{"formula": "Lu-doped wurtzite AlN with Lu on 50% of cation sites", "case": "fully relaxed, single Al24Lu24N48 SQS", "xc": "HSE06 on r2SCAN+rVV10 geometries", "remark": "this method missed its lab check", "calculated band gap (counting any defect levels) [eV]": 3.94}
{"formula": "Hf0.5Zr0.5O2 (Pca2₁) doped with Ce at 25% of the cation sublattice", "case": "fully relaxed, single Hf12Zr12Ce8O64 SQS", "xc": "HSE06 on r2SCAN+rVV10 geometries", "remark": "not checked against measurements", "calculated band gap (counting any defect levels) [eV]": 3.75}
{"formula": "polar orthorhombic (Pca21) ZrO2 with uncompensated vacancies on 6.25% of the O sites", "case": "stress-free, Zr32O60 cell, uniform polarization reversal through the tetragonal structure", "xc": "HSE06 on r2SCAN+rVV10 geometries", "calculated band gap (at the transition state) [eV]": 1.91}
{"formula": "zinc blende AlN with Sc on 66.7% of the cation sites", "case": "stress-free, one quasi-random Sc32Al16N48 cell", "xc": "HSE06 on r2SCAN+rVV10 geometries", "remark": "this method missed its lab check", "calculated band gap (counting any defect levels) [eV]": 3.64}
{"formula": "monoclinic (P21/c) HfO2 where V occupies 12.5% of the cation sites and N occupies 6.25% of the anion sites", "case": "fully relaxed, single Hf28V4O60N4 SQS", "xc": "r2SCAN+rVV10", "remark": "not checked against measurements", "calculated band gap (counting any defect levels) [eV]": 2.12}
{"formula": "vacancy-compensated Gd-doped HfO2 (monoclinic, P21/c) with 12.5% Gd on cation sites and 3.12% vacancies on O sites", "case": "fully relaxed, single Hf28Gd4O62 SQS", "xc": "HSE06", "remark": "not checked against measurements; 4f levels left out", "calculated band gap (counting any defect levels) [eV]": 5.34}
{"formula": "tetragonal (P42/nmc) HfO2 with Y on 6.25% of the cation sites and F on 3.12% of the anion sites", "case": "stress-free, one quasi-random Hf30Y2O62F2 cell", "xc": "r2SCAN+rVV10", "remark": "not checked against measurements; the tetragonal cell is distorted, and is tetragonal only on average", "calculated band gap (counting any defect levels) [eV]": 5.02}
{"formula": "Al-doped ferroelectric orthorhombic HfO2 (Pca2_1, 12.5% of cation sites) with charge-compensating vacancies on 3.12% of the O sites and the dopants successively filling adjacent cation planes perpendicular to the a axis", "case": "no external stress, supercell composition Hf28Al4O62", "xc": "HSE06", "remark": "not checked against measurements; the polar phase is strongly distorted", "calculated band gap (counting any defect levels) [eV]": 5.85}